BaSr7Sn16 in Pm was studied in PBEsol, where its highest Gamma-point phonon wavenumber of the calculated cell equals 172.8 cm^-1 and its energy of mixing ΔE_mix (reference states: BaSn2 and SrSn2, both in space group Pnma) equals 5.767 meV per atom.
C2H6Zn in P21/c (at 2 GPa) was studied in rVV10 (remark: without LO-TO splitting), where its maximum zone-center phonon frequency (no LO-TO splitting) equals 3054 cm^-1.
Zn3STe2 in P3m1, No. 156 was studied in Stillinger-Weber (force field), where its compression modulus equals 83 GPa.
Within PBEsol, MgCuZn in Pm is found to have a calculated density of 5.786 g/cc, a nearest-neighbor distance averaged over all atoms of 2.574 Å, a lattice parameter along the a axis of 4.397 Å, a lattice parameter b of 3.052 Å, a c of 6.871 Å and a β angle of the conventional unit cell of 107.5 degrees.